When Ag3HfNaTe4 (No. 215) (under uniaxial strain of +2.4% in the [001] direction, other dimensions fixed) is calculated with HSE, the mean distance to the nearest neighbour is 2.813 Å, the shortest distance from Te to its first shell of neighbours is 2.727 Å and the longest distance from Te to its first shell of neighbours is 3.103 Å.
We ran GGA-PBEsol on CrCuS3Sr (No. 63) (UUD spin structure) and found that its mean distance to the nearest neighbour is 2.402 Å.